Computed values

With PBEsol, we obtain for ZrCuGeSi (P4/nmm, No. 129) an elastic constant C33 of 197.9 GPa, an elastic constant C44 of 109.0 GPa, a Poisson's ratio (Hill average) of 0.231, a longitudinal speed of sound in a polycrystal of 6.108 km/s, a transverse speed of sound in a polycrystal of 3.615 km/s and an elastic Debye temperature of 476.8 K.